{"compound": "gas-phase protolysis Si(CH3)3(N(CH3)2) + CH3SH → Si(CH3)2(N(CH3)2)(SCH3) + CH4", "method": "transition-state theory with Eckart tunneling on ωB97M-V//ωB97X-D3(BJ)", "remark": "this method missed its lab check on rates", "high-pressure-limit log₁₀(reaction efficiency per collision) at 100 °C": -34.8, "high-pressure-limit log₁₀(reaction efficiency per collision) at 200 °C": -28.8, "high-pressure-limit log₁₀(reaction efficiency per collision) at 300 °C": -24.8, "high-pressure-limit log₁₀(reaction efficiency per collision) at 400 °C": -22.0}
{"compound": "gas-phase ligand exchange Ru(acac)2(CO)2 + SiH2I2 → Ru(acac)I(CO)2 + SiH2IOC(CH3)(CHC(CH3)(O))", "system": "acac: acetylacetonate", "method": "transition-state theory with Eckart tunneling on ωB97M-V//ωB97X-D3(BJ) (ωB97X-V for some structures)", "remark": "not checked against measurements", "high-pressure-limit log₁₀(reaction efficiency per collision) at 100 °C": -14.8, "high-pressure-limit log₁₀(reaction efficiency per collision) at 200 °C": -13.1, "high-pressure-limit log₁₀(reaction efficiency per collision) at 300 °C": -12.0, "high-pressure-limit log₁₀(reaction efficiency per collision) at 400 °C": -11.2}